Relaxed structures from a DFT study of a regular Si-O bond near the interface of SiO2 on Si0.75Ge0.25(001) strained to Si

They can include metastable forms and reference structures, such as a clean host or a free molecule. Learned potentials proposed many of the starting structures, and made any amorphous part.

A reaction's end (Ge20H9NO69Si113), relaxed in r2SCAN:
212
Lattice="10.8886 0 0 0 10.8886 0 0.5327 0.1803 30.2467" pbc="T T T"
O 8.342 2.708 0.242
O 2.829 8.195 0.15
Si 4.409 4.115 0.635
Si 1.671 7.101 0.594
Si 3.95 9.318 0.625
Si 1.292 1.275 0.705
Si 9.154 9.1 0.744
Si 7.261 1.565 0.752
Si 9.458 3.775 0.833
Si 7.465 7.375 0.755
Si 2.822 5.414 1.846
Si 5.594 8.201 1.937
Si 2.84 0.038 1.964
Si 5.695 2.769 2.045
Si 8.336 5.522 1.96
Si 0.109 8.203 1.962
Si 8.302 10.849 2.087
Si 0.06 2.604 2.175
Si 4.229 1.403 3.318
Si 1.512 4.069 3.315
Si 4.217 6.774 3.254
Si 1.484 9.553 3.337
Si 7.013 4.149 3.39
Si 9.714 6.804 3.369
Si 6.865 9.55 3.401
Si 9.624 1.274 3.513
Si 2.884 8.171 4.647
Si 2.89 2.759 4.704
Ge 5.548 5.445 4.737
Si 8.31 8.186 4.702
Si 8.324 2.755 4.773
Ge 0.152 5.41 4.754
Ge 0.137 10.819 4.835
Ge 5.522 10.91 4.781
Ge 1.533 1.395 6.144
Si 4.204 4.078 6.15
Ge 1.549 6.833 6.123
Ge 6.958 6.839 6.138
Si 4.169 9.499 6.131
Ge 6.944 1.409 6.168
Si 9.675 4.058 6.172
Si 9.623 9.476 6.184
Si 5.561 2.756 7.542
Si 2.882 5.446 7.534
Si 8.317 5.429 7.514
Si 5.558 8.194 7.52
Si 11.017 8.152 7.524
Si 2.86 10.872 7.522
Si 8.306 10.885 7.539
Si 0.14 2.726 7.551
Si 4.199 1.379 8.864
Si 9.652 1.369 8.909
Si 1.526 4.07 8.889
Si 6.963 4.082 8.891
Si 4.219 6.83 8.902
Si 9.664 6.79 8.875
Si 1.494 9.513 8.877
Si 6.93 9.535 8.888
Si 8.309 8.162 10.214
Si 2.895 2.737 10.263
Si 8.312 2.746 10.285
Ge 5.586 5.437 10.282
Ge 11.016 5.405 10.267
Si 2.863 8.198 10.268
Ge 5.538 10.91 10.264
Ge 11.016 10.861 10.283
Si 9.622 9.472 11.63
Ge 1.546 1.373 11.676
Ge 6.904 1.416 11.699
Si 4.232 4.066 11.685
Si 9.666 4.064 11.699
Ge 1.528 6.792 11.671
Ge 6.987 6.83 11.689
Si 4.176 9.567 11.675
Si 11.052 2.723 13.044
Si 10.956 8.109 13.006
Si 5.562 8.231 12.987
Si 8.255 10.825 12.965
Si 2.923 5.425 13.062
Si 8.345 5.432 13.091
Si 2.872 10.906 13.13
Si 5.547 2.785 13.159
Si 9.622 1.293 14.245
Si 1.435 9.439 14.321
Si 1.567 4.056 14.412
Si 4.272 6.88 14.366
Si 6.915 9.519 14.389
Si 6.983 4.141 14.502
Si 9.663 6.8 14.49
Si 4.195 1.42 14.56
Si 10.903 10.756 15.588
Si 8.386 2.658 15.694
Si 2.815 8.151 15.703
Ge 11.103 5.418 15.818
Ge 5.769 5.743 15.846
Si 8.278 8.21 15.787
Ge 5.637 10.916 15.849
Si 3.024 2.966 15.958
O 1.058 0.88 16.345
Si 10.079 3.629 16.979
Si 4.034 9.611 17.03
Si 7.312 1.167 17.139
Si 4.203 4.606 17.087
Si 1.809 6.582 17.146
Si 9.416 9.753 17.073
Si 0.798 2.015 17.473
O 2.312 2.625 17.46
Ge 6.953 7.184 17.499
H 3.112 10.634 17.584
O 8.377 10.907 17.643
O 3.029 5.614 17.662
H 9.629 4.003 18.331
O 6.784 2.007 18.436
O 5.009 3.985 18.356
O 9.996 8.96 18.381
O 1.104 7.201 18.479
Si 5.387 8.604 18.626
O 11.181 1.253 18.812
Si 6.306 3.4 19.111
O 7.536 4.465 19.157
O 9.591 6.415 19.173
Si 10.617 7.689 19.179
Si 8.016 6.016 19.376
H 2.789 8.717 19.512
O 5.939 9.914 19.475
H 2.796 10.379 19.487
O 4.869 7.542 19.786
N 2.433 9.556 19.943
Si 10.822 1.366 20.385
O 5.81 3.094 20.604
O 9.22 1.32 20.699
O 10.909 8.184 20.687
O 0.585 2.752 20.874
H 2.713 9.585 20.912
O 4.556 0.801 21.037
O 7.766 6.313 20.968
Si 5.614 10.466 20.971
O 0.534 10.957 21.136
O 3.203 3.003 21.226
Si 4.649 7.686 21.395
Si 4.657 2.368 21.467
O 6.962 0.172 21.599
O 1.602 5.062 21.601
Si 10.823 9.52 21.603
O 3.111 7.309 21.726
Si 8.533 0.36 21.828
Si 1.735 3.438 21.77
O 5.01 9.215 21.819
O 9.227 9.786 21.805
O 5.573 6.681 22.243
Si 7.067 6.098 22.418
Si 2.356 6.135 22.545
O 7.01 4.537 22.87
O 5.156 2.57 22.998
O 0.678 9.217 22.998
O 8.744 1.022 23.281
O 1.453 2.926 23.273
O 3.467 5.272 23.344
O 1.371 6.776 23.642
O 7.794 6.947 23.589
Si 6.187 3.51 23.831
H 1.94 3.297 24.016
Si 0.67 8.126 24.18
O 10.063 7.754 24.592
Si 8.08 1.22 24.732
O 7.159 2.551 24.69
O 5.344 4.4 24.891
Si 3.914 5.138 24.881
Si 8.609 7.214 24.961
O 7.199 10.791 25.127
O 2.749 4.208 25.533
O 1.432 8.726 25.455
O 4.023 6.589 25.567
O 9.299 1.456 25.767
O 8.726 5.804 25.765
O 7.937 8.352 25.907
O 5.427 8.842 25.943
Si 6.879 9.558 26.141
H 2.884 10.666 26.168
O 0.751 2.699 26.385
Si 4.534 7.677 26.654
Si 2.171 9.487 26.67
Si 2.029 3.579 26.837
Si 10.151 2.246 26.882
O 9.359 3.618 27.247
Si 8.967 5.195 27.245
O 3.245 8.42 27.296
O 3.109 2.634 27.575
O 6.925 10.199 27.636
O 5.28 4.17 27.651
O 1.622 4.806 27.796
O 5.4 6.851 27.758
O 1.083 9.967 27.77
O 10.173 6.045 27.948
O 5.367 1.461 27.967
O 10.352 1.201 28.11
O 7.596 5.369 28.074
Si 4.563 2.834 28.248
Si 6.012 5.462 28.331
Si 6.157 0.248 28.71
Si 0.585 5.545 28.787
Si 11.023 10.776 28.8
O 9.916 9.754 29.411
O 1.392 6.747 29.506
O 5.112 10.206 29.53
H 7.713 7.327 29.566
O 7.229 0.95 29.688
O 4.419 3.127 29.837
O 10.939 4.461 29.851
O 5.753 5.383 29.936
H 2.346 2.404 29.965
O 0.968 0.341 30.105

A reaction's end (Ge20H9NO69Si113), relaxed in r2SCAN:
212
Lattice="10.8886 0 0 0 10.8886 0 0.5327 0.1803 30.2467" pbc="T T T"
O 2.827 8.183 0.11
O 8.339 2.702 0.215
Si 4.407 4.13 0.616
Si 1.659 7.1 0.56
Si 3.945 9.31 0.586
Si 1.275 1.294 0.655
Si 7.252 1.567 0.729
Si 7.472 7.372 0.72
Si 9.154 9.106 0.707
Si 9.444 3.774 0.815
Si 2.815 5.413 1.816
Si 2.826 0.037 1.908
Si 8.336 5.523 1.939
Si 0.11 8.207 1.929
Si 5.598 8.196 1.897
Si 5.699 2.779 2.02
Si 0.057 2.602 2.146
Si 8.3 10.847 2.055
Si 4.231 6.764 3.213
Si 4.23 1.394 3.271
Si 1.521 4.058 3.286
Si 9.726 6.799 3.339
Si 1.497 9.548 3.3
Si 7.026 4.143 3.368
Si 6.874 9.536 3.368
Si 9.633 1.262 3.481
Si 2.909 8.166 4.601
Si 2.905 2.747 4.67
Si 8.344 2.745 4.741
Ge 0.171 5.404 4.723
Ge 5.562 5.439 4.705
Si 8.327 8.177 4.673
Ge 5.533 10.903 4.739
Ge 0.156 10.811 4.8
Ge 1.558 1.377 6.113
Ge 6.969 1.391 6.128
Si 9.702 4.042 6.139
Si 4.232 4.059 6.114
Ge 1.59 6.822 6.077
Ge 6.984 6.821 6.107
Si 4.194 9.482 6.093
Si 9.654 9.459 6.151
Si 0.171 2.711 7.519
Si 5.597 2.739 7.505
Si 2.918 5.434 7.494
Si 8.349 5.41 7.48
Si 0.18 8.138 7.48
Si 5.587 8.178 7.485
Si 2.89 10.851 7.486
Si 8.34 10.873 7.5
Si 4.243 1.35 8.818
Si 1.57 4.054 8.845
Si 9.73 6.762 8.817
Si 6.974 9.513 8.844
Si 9.688 1.35 8.879
Si 7.004 4.056 8.861
Si 4.259 6.806 8.871
Si 1.534 9.494 8.853
Si 8.392 8.148 10.136
Si 2.945 2.715 10.204
Ge 11.062 5.376 10.233
Si 2.907 8.173 10.241
Ge 5.589 10.888 10.223
Si 8.355 2.72 10.265
Ge 5.637 5.416 10.25
Ge 11.058 10.849 10.26
Ge 1.603 1.371 11.633
Si 4.286 4.017 11.635
Ge 1.565 6.765 11.641
Ge 7.114 6.795 11.6
Si 4.245 9.534 11.636
Si 9.658 9.454 11.599
Ge 6.952 1.379 11.678
Si 9.731 4.025 11.677
Si 5.724 8.211 12.875
Si 11.109 2.687 13.041
Si 2.971 5.369 12.996
Si 10.985 8.089 12.973
Si 8.299 10.794 12.964
Si 5.597 2.747 13.135
Si 8.425 5.403 13.061
Si 2.934 10.899 13.066
Si 4.47 6.787 14.152
Si 1.5 9.434 14.23
Si 9.69 1.231 14.255
Si 1.618 4.04 14.404
Si 6.97 9.48 14.403
Si 4.251 1.372 14.539
Si 7.079 4.078 14.462
Si 9.711 6.778 14.489
Si 3.064 8.137 15.343
Si 10.968 10.67 15.607
Si 8.466 2.619 15.711
Ge 0.311 5.457 15.824
Ge 5.826 5.657 15.769
Si 8.307 8.154 15.832
Si 3.06 2.901 15.935
Ge 5.658 10.857 15.872
O 1.059 0.87 16.339
Si 2.104 6.691 16.827
Si 10.147 3.665 16.979
Si 4.267 4.527 17.025
Si 3.979 9.536 16.967
Si 7.357 1.111 17.144
Si 9.476 9.675 17.129
O 2.351 2.581 17.449
Si 0.822 2.007 17.465
O 3.129 5.604 17.532
Ge 6.855 7.14 17.476
H 2.987 10.501 17.501
O 8.437 10.86 17.649
O 1.804 7.9 17.851
O 5.019 3.912 18.34
H 9.693 4.05 18.331
O 6.794 1.917 18.459
O 10.046 8.91 18.466
Si 5.254 8.54 18.613
O 11.169 1.236 18.794
H 1.494 7.627 18.777
Si 6.303 3.315 19.11
O 7.533 4.379 19.124
O 9.379 6.462 19.278
Si 7.829 5.96 19.372
O 5.821 9.847 19.461
Si 10.16 7.828 19.666
O 4.707 7.515 19.804
N 0.828 7.236 20.039
H 0.928 6.235 20.148
Si 10.858 1.249 20.372
O 5.861 3.072 20.639
H 1.431 7.716 20.69
O 9.269 1.288 20.77
O 0.689 2.567 20.942
O 7.55 6.233 20.96
O 9.729 8.633 21.01
Si 5.679 10.359 20.996
O 0.528 10.735 20.988
O 4.755 0.773 21.21
O 3.286 2.914 21.301
Si 4.555 7.645 21.419
O 7.166 10.694 21.509
Si 4.764 2.348 21.575
O 1.618 4.923 21.637
Si 1.807 3.296 21.834
O 3.02 7.255 21.797
O 4.96 9.159 21.831
Si 10.596 9.675 21.91
Si 8.47 0.588 22.007
O 5.452 6.634 22.295
Si 6.965 6.094 22.459
Si 2.321 6.026 22.598
O 9.478 10.454 22.765
O 0.778 8.995 22.888
O 7.015 4.566 23.009
O 5.202 2.631 23.114
O 8.096 1.62 23.177
O 1.524 2.811 23.344
O 3.454 5.206 23.378
O 7.72 7.026 23.55
O 1.3 6.605 23.699
Si 6.159 3.602 24.002
H 1.999 3.21 24.081
Si 0.664 8.014 24.17
O 10.021 7.762 24.518
Si 7.89 1.411 24.776
Si 3.852 5.2 24.935
Si 8.557 7.266 24.915
O 5.322 4.582 24.975
O 6.973 2.709 25.086
O 7.142 10.879 25.086
O 1.409 8.645 25.434
O 9.284 1.533 25.593
O 2.73 4.213 25.565
O 3.88 6.682 25.559
O 8.668 5.863 25.73
O 7.93 8.441 25.842
O 5.41 8.873 25.901
H 2.778 10.681 26.022
Si 6.85 9.622 26.089
O 0.725 2.699 26.366
Si 4.492 7.738 26.632
Si 2.12 9.509 26.607
Si 10.098 2.264 26.789
Si 1.991 3.576 26.852
O 9.317 3.641 27.161
Si 8.918 5.216 27.195
O 3.237 8.526 27.288
O 3.061 2.628 27.599
O 5.209 4.186 27.638
O 6.911 10.243 27.588
O 5.353 6.867 27.705
O 1.019 10.003 27.683
O 1.578 4.816 27.785
O 5.333 1.47 27.946
O 10.128 6.051 27.914
O 10.232 1.182 27.995
O 7.544 5.372 28.021
Si 4.529 2.838 28.245
Si 5.963 5.478 28.292
Si 6.138 0.263 28.684
Si 10.965 10.808 28.722
Si 0.538 5.561 28.766
O 9.901 9.767 29.373
O 1.353 6.762 29.477
H 7.732 7.309 29.531
O 5.11 10.193 29.49
O 7.208 0.962 29.663
O 4.428 3.122 29.836
O 10.905 4.471 29.824
O 5.721 5.409 29.9
O 0.934 0.429 29.987
H 2.356 2.457 29.968

A reaction's end (Ge20H9NO69Si113), relaxed in HSE06:
212
Lattice="10.8886 0 0 0 10.8886 0 0.5327 0.1803 30.2467" pbc="T T T"
O 2.847 8.187 0.168
O 8.346 2.707 0.263
Si 4.444 4.114 0.633
Si 1.695 7.088 0.604
Si 3.966 9.311 0.635
Si 1.308 1.266 0.713
Si 9.177 9.101 0.749
Si 7.273 1.556 0.761
Si 9.467 3.768 0.847
Si 7.485 7.372 0.771
Si 2.853 5.411 1.849
Si 5.609 8.196 1.944
Si 2.844 0.023 1.973
Si 8.345 5.515 1.973
Si 0.123 8.189 1.964
Si 5.704 2.757 2.051
Si 8.314 10.842 2.093
Si 0.071 2.591 2.179
Si 4.229 1.397 3.318
Si 1.527 4.063 3.307
Si 4.228 6.774 3.26
Si 1.489 9.541 3.342
Si 7.017 4.142 3.393
Si 9.72 6.801 3.372
Si 6.873 9.545 3.402
Si 9.629 1.271 3.518
Si 2.888 8.164 4.649
Si 2.892 2.754 4.701
Ge 0.16 5.401 4.748
Ge 5.55 5.439 4.738
Si 8.314 8.181 4.7
Si 8.326 2.75 4.772
Ge 0.139 10.81 4.835
Ge 5.522 10.904 4.779
Ge 1.53 1.392 6.14
Si 4.2 4.073 6.147
Ge 1.547 6.828 6.121
Ge 6.957 6.837 6.136
Si 4.165 9.496 6.131
Ge 6.94 1.406 6.166
Si 9.674 4.055 6.168
Si 9.618 9.471 6.181
Si 0.132 2.721 7.545
Si 5.553 2.752 7.536
Si 2.877 5.44 7.529
Si 8.313 5.423 7.507
Si 11.008 8.147 7.517
Si 5.551 8.19 7.516
Si 2.853 10.868 7.519
Si 8.299 10.88 7.532
Si 4.188 1.379 8.856
Si 9.638 1.367 8.899
Si 1.516 4.066 8.879
Si 6.952 4.079 8.881
Si 4.206 6.828 8.893
Si 9.652 6.789 8.865
Si 1.478 9.511 8.867
Si 6.92 9.532 8.88
Si 8.294 8.158 10.202
Si 2.88 2.735 10.251
Si 8.295 2.74 10.271
Ge 5.571 5.433 10.27
Ge 11.002 5.403 10.253
Si 2.844 8.196 10.252
Ge 5.526 10.908 10.253
Ge 10.993 10.855 10.275
Si 9.593 9.47 11.626
Ge 1.525 1.372 11.659
Ge 6.887 1.415 11.691
Si 4.211 4.065 11.673
Si 9.643 4.064 11.677
Ge 1.506 6.794 11.659
Ge 6.966 6.831 11.676
Si 4.151 9.568 11.655
Si 11.023 2.724 13.017
Si 2.902 5.428 13.046
Si 10.93 8.108 12.994
Si 5.531 8.233 12.964
Si 8.224 10.817 12.968
Si 5.52 2.78 13.143
Si 8.321 5.426 13.07
Si 2.847 10.901 13.11
Si 9.602 1.297 14.225
Si 4.245 6.89 14.349
Si 1.41 9.442 14.303
Si 1.529 4.062 14.378
Si 6.853 9.521 14.386
Si 4.159 1.419 14.537
Si 6.955 4.139 14.476
Si 9.625 6.8 14.467
Si 10.87 10.752 15.565
Si 8.347 2.647 15.661
Si 2.786 8.155 15.69
Ge 11.066 5.416 15.787
Ge 5.741 5.743 15.817
Si 8.218 8.196 15.757
Si 2.983 2.972 15.912
Ge 5.562 10.911 15.866
O 1.022 0.824 16.385
Si 10.044 3.616 16.931
Si 4.168 4.601 17.043
Si 9.364 9.736 17.018
Si 7.273 1.158 17.113
Si 1.781 6.577 17.111
Si 3.969 9.592 17.08
O 2.277 2.627 17.405
Si 0.768 2.015 17.45
Ge 6.916 7.166 17.484
O 2.998 5.608 17.623
O 8.343 10.898 17.594
H 3.041 10.54 17.762
O 4.98 3.964 18.298
H 9.598 3.986 18.284
O 9.971 8.93 18.3
O 6.753 1.997 18.409
O 1.083 7.226 18.432
Si 5.367 8.586 18.625
O 11.172 1.321 18.828
Si 6.269 3.391 19.07
O 7.501 4.449 19.107
O 9.567 6.375 19.092
Si 10.567 7.662 19.127
Si 8 5.986 19.344
O 5.944 9.895 19.449
H 2.001 9.972 19.629
O 4.827 7.567 19.808
Si 10.816 1.539 20.397
H 2.379 8.558 20.393
N 2.061 9.507 20.528
O 5.764 3.116 20.563
O 10.867 8.172 20.605
O 9.225 1.448 20.72
O 0.558 2.964 20.791
O 7.797 6.267 20.94
O 4.643 0.782 21.041
Si 5.715 10.457 20.957
H 2.735 10.026 21.08
O 0.605 0.342 21.212
O 3.18 2.934 21.248
Si 4.716 7.698 21.425
Si 11.146 9.604 21.434
Si 4.662 2.356 21.457
O 7.099 10.968 21.546
O 1.712 5.13 21.576
Si 1.739 3.506 21.74
O 9.492 9.863 21.657
Si 8.67 0.337 21.792
O 3.189 7.342 21.807
O 5.065 9.232 21.812
O 5.649 6.694 22.243
Si 7.133 6.081 22.408
Si 2.412 6.162 22.593
O 7.036 4.529 22.865
O 0.821 9.24 22.917
O 5.181 2.57 22.973
O 1.377 3.018 23.231
O 8.793 0.936 23.285
O 3.508 5.277 23.377
O 7.875 6.926 23.565
O 1.399 6.798 23.658
Si 6.219 3.49 23.814
H 1.897 3.305 23.985
Si 0.718 8.194 24.121
O 10.098 7.858 24.53
O 7.2 2.52 24.638
Si 8.117 1.189 24.711
O 5.375 4.354 24.892
Si 3.956 5.11 24.907
Si 8.683 7.248 24.929
O 7.214 10.788 25.145
O 1.463 8.793 25.408
O 2.779 4.192 25.547
O 4.081 6.555 25.593
O 8.845 5.85 25.746
O 9.321 1.457 25.755
O 7.966 8.354 25.88
O 5.458 8.822 25.962
Si 6.905 9.549 26.146
H 2.925 10.688 26.204
O 0.782 2.679 26.383
Si 4.555 7.665 26.669
Si 2.192 9.501 26.656
Si 2.051 3.562 26.843
Si 10.173 2.243 26.865
O 9.398 3.631 27.215
Si 9.014 5.21 27.22
O 3.249 8.409 27.268
O 3.135 2.629 27.587
O 6.937 10.186 27.645
O 5.31 4.161 27.656
O 1.627 4.777 27.807
O 5.4 6.845 27.793
O 1.093 9.962 27.756
O 5.387 1.456 27.986
O 7.617 5.386 28.006
O 10.199 6.04 27.975
O 10.363 1.195 28.094
Si 4.588 2.832 28.256
Si 6.045 5.455 28.325
Si 6.176 0.238 28.72
Si 0.606 5.527 28.803
Si 11.042 10.777 28.786
O 9.945 9.759 29.422
O 1.427 6.716 29.522
O 5.134 10.203 29.549
H 7.738 7.311 29.585
O 7.245 0.94 29.7
O 4.435 3.139 29.839
O 10.953 4.456 29.875
O 5.819 5.355 29.934
H 2.399 2.406 30.007
O 0.997 0.357 30.077

A reaction's end (Ge20H9NO69Si113), relaxed in HSE06:
212
Lattice="10.8886 0 0 0 10.8886 0 0.5327 0.1803 30.2467" pbc="T T T"
O 2.839 8.179 0.129
O 8.34 2.706 0.238
Si 4.415 4.14 0.614
Si 1.673 7.098 0.573
Si 3.956 9.306 0.6
Si 1.285 1.28 0.656
Si 7.257 1.567 0.737
Si 7.487 7.373 0.742
Si 9.168 9.108 0.719
Si 9.447 3.774 0.833
Si 2.831 5.419 1.827
Si 2.828 0.026 1.918
Si 0.119 8.202 1.937
Si 5.609 8.195 1.907
Si 5.697 2.777 2.017
Si 8.341 5.521 1.957
Si 0.07 2.596 2.144
Si 8.307 10.847 2.06
Si 4.241 6.766 3.221
Si 4.232 1.391 3.27
Si 1.533 4.053 3.283
Si 9.735 6.798 3.345
Si 1.504 9.54 3.307
Si 7.027 4.136 3.369
Si 6.885 9.534 3.37
Si 9.643 1.261 3.48
Si 2.918 8.163 4.604
Si 2.913 2.744 4.668
Si 8.351 2.743 4.736
Ge 0.182 5.399 4.721
Ge 5.568 5.436 4.708
Si 8.336 8.176 4.672
Ge 5.539 10.902 4.736
Ge 0.161 10.807 4.799
Ge 1.565 1.375 6.109
Ge 6.977 1.388 6.123
Si 9.709 4.037 6.133
Si 4.237 4.054 6.112
Ge 1.599 6.816 6.075
Ge 6.992 6.818 6.104
Si 4.202 9.479 6.091
Si 9.66 9.455 6.149
Si 0.175 2.708 7.512
Si 5.604 2.736 7.497
Si 2.926 5.428 7.489
Si 8.358 5.405 7.473
Si 0.186 8.134 7.472
Si 5.593 8.176 7.479
Si 2.898 10.846 7.48
Si 8.347 10.868 7.493
Si 4.251 1.347 8.806
Si 1.577 4.049 8.834
Si 7.012 4.051 8.85
Si 9.738 6.758 8.805
Si 1.541 9.489 8.841
Si 6.981 9.508 8.833
Si 9.693 1.347 8.869
Si 4.265 6.803 8.861
Si 8.4 8.143 10.119
Si 2.953 2.711 10.187
Ge 0.181 5.373 10.22
Ge 5.645 5.411 10.236
Si 2.912 8.169 10.226
Ge 11.064 10.844 10.245
Ge 5.596 10.884 10.21
Si 8.36 2.715 10.251
Ge 1.612 1.366 11.615
Si 4.292 4.011 11.617
Ge 1.571 6.762 11.63
Ge 7.122 6.79 11.583
Si 9.663 9.448 11.581
Si 4.249 9.528 11.617
Ge 6.959 1.374 11.667
Si 9.736 4.02 11.657
Si 5.73 8.209 12.851
Si 8.307 10.784 12.947
Si 11.114 2.683 13.015
Si 2.98 5.363 12.977
Si 8.431 5.396 13.04
Si 10.988 8.088 12.957
Si 2.942 10.89 13.045
Si 5.599 2.742 13.117
Si 4.478 6.784 14.125
Si 9.703 1.225 14.229
Si 1.507 9.431 14.211
Si 1.62 4.034 14.375
Si 7.084 4.072 14.435
Si 6.971 9.473 14.38
Si 4.254 1.361 14.516
Si 9.711 6.774 14.465
Si 3.071 8.129 15.318
Si 10.97 10.663 15.583
Si 8.472 2.609 15.673
Ge 5.833 5.655 15.741
Ge 0.315 5.452 15.79
Si 8.297 8.14 15.806
Si 3.054 2.888 15.901
Ge 5.66 10.847 15.851
O 1.048 0.841 16.354
Si 2.116 6.674 16.793
Si 10.147 3.66 16.938
Si 3.982 9.523 16.948
Si 4.272 4.509 16.981
Si 7.367 1.105 17.111
Si 9.472 9.66 17.088
Si 0.82 2.006 17.447
O 2.347 2.576 17.409
O 3.134 5.58 17.488
Ge 6.853 7.13 17.462
H 2.992 10.489 17.478
O 8.445 10.852 17.607
O 1.837 7.876 17.827
O 5.032 3.895 18.288
H 9.674 4.057 18.278
O 6.813 1.92 18.421
O 10.054 8.884 18.411
Si 5.257 8.539 18.601
H 1.514 7.602 18.74
O 11.171 1.281 18.799
Si 6.304 3.306 19.077
O 7.527 4.375 19.116
O 9.37 6.461 19.267
Si 7.825 5.952 19.37
O 5.819 9.848 19.444
Si 10.168 7.823 19.627
O 4.719 7.52 19.796
N 0.828 7.215 20.001
H 0.909 6.217 20.131
Si 10.854 1.278 20.372
O 5.836 3.059 20.596
H 1.434 7.698 20.647
O 9.266 1.304 20.765
O 0.674 2.593 20.955
O 7.555 6.216 20.96
O 9.751 8.649 20.957
Si 5.668 10.369 20.973
O 0.528 10.765 20.98
O 4.726 0.771 21.174
O 3.271 2.921 21.296
Si 4.562 7.656 21.407
Si 4.748 2.343 21.544
O 7.146 10.729 21.487
O 1.618 4.937 21.644
Si 1.801 3.312 21.839
O 3.027 7.261 21.777
O 4.958 9.172 21.814
Si 10.595 9.687 21.876
Si 8.464 0.593 21.991
O 5.467 6.66 22.288
Si 6.968 6.094 22.457
Si 2.324 6.047 22.591
O 9.459 10.437 22.726
O 0.766 9.009 22.864
O 6.987 4.57 23.009
O 5.207 2.614 23.076
O 8.112 1.609 23.179
O 1.526 2.825 23.346
O 3.452 5.23 23.376
O 7.738 7.008 23.551
O 1.307 6.637 23.685
Si 6.139 3.584 23.984
H 1.977 3.243 24.085
Si 0.663 8.041 24.153
O 10.027 7.779 24.515
Si 7.894 1.409 24.773
Si 3.841 5.2 24.931
Si 8.569 7.271 24.913
O 5.283 4.528 24.969
O 6.96 2.695 25.063
O 7.154 10.879 25.096
O 1.413 8.684 25.406
O 9.281 1.548 25.597
O 2.692 4.245 25.56
O 3.91 6.675 25.558
O 8.697 5.877 25.738
O 7.929 8.442 25.834
O 5.418 8.874 25.915
H 2.79 10.696 26.04
Si 6.855 9.624 26.096
O 0.727 2.7 26.381
Si 4.498 7.736 26.635
Si 2.122 9.517 26.599
Si 10.099 2.268 26.795
Si 1.99 3.584 26.854
O 9.323 3.648 27.166
Si 8.935 5.225 27.201
O 3.23 8.518 27.269
O 3.085 2.647 27.574
O 5.246 4.185 27.645
O 6.907 10.248 27.593
O 5.35 6.866 27.714
O 1.018 9.998 27.676
O 1.581 4.802 27.811
O 10.145 6.048 27.926
O 10.233 1.174 27.988
O 5.334 1.474 27.974
O 7.559 5.397 28.018
Si 4.54 2.851 28.245
Si 5.979 5.485 28.297
Si 6.144 0.265 28.697
Si 10.97 10.804 28.719
Si 0.547 5.558 28.784
O 9.917 9.766 29.386
O 1.371 6.75 29.496
O 5.126 10.195 29.511
H 7.752 7.303 29.555
O 7.217 0.962 29.671
O 4.412 3.153 29.829
O 10.901 4.483 29.847
O 5.74 5.411 29.903
O 0.944 0.433 29.974
H 2.394 2.433 29.978
